Calculated properties

| compound | system | method | mean r(B–C) [angstrom] | mean r(B–N) [angstrom] | shortest B···H contact between neighbouring molecules [angstrom] | shortest C···H contact between neighbouring molecules [angstrom] | closest approach of hydrogen atoms in different molecules [angstrom] |
|---|---|---|---|---|---|---|---|
| solid C10H24B2N4 (SMILES CN(C)B(C#CB(N(C)C)N(C)C)N(C)C) | molecular crystal, space group P-1, 4 formula units per primitive cell | rev-vdW-DF2 | 1.543 | 1.434 | 2.80 | 2.67 | 2.22 |